First-principles data

At the r2SCAN+rVV10 level, the reaction NH3(g) → NH2* + H* (dissociative adsorption) at two neighbouring top atoms (bare Si and bare Si) on otherwise H-covered 4H-SiC(0001) (0.98 nm² cell) shows a length of the newly formed N-Si bond in the product of 1.71 Å and a length of the newly formed H-Si bond in the product of 1.49 Å.

According to r2SCAN+rVV10, the reaction F* + aniline → NHPh* + HF on a-Si3N4 with 4.3 F/nm² and 4.3 NH/nm² (1.16 nm² cell) (remark: its edge-sharing tetrahedra may be unusually reactive; one patch of a glass that a learned potential made; the slab has a lower form) has a N–Si bond length of the newly formed bond in the product of 1.73 Å.